1. beta-Si3N4 (space group P63/m, no. 176), defect pair of a Si-on-N antisite and a N vacancy, net charge -1, electron spin 1/2, host N sites with 3 bonds to Si averaging 1.74 Å and 3 averaging 1.74 Å, symmetry close to C1: DD-PBE0 on HSE06 geometries (remark: this charge is never the stable one) summed spin population Σρ(N) 0.24 electrons, summed spin population Σρ(Si) 0.76 electrons